Computed values

wurtzite-phase Zn0.67Mg0.33O with an uncompensated oxygen vacancy concentration of 2.08% of O sites, zero external stress, single Zn32Mg16O47 SQS cell, concerted ferroelectric switching via layered hexagonal geometry
functional: r2SCAN+rVV10
V‡ per cation site: 22.35 Å3
c/a ratio at the saddle point: 1.326
calculated Eg (at the transition state): 1.74 eV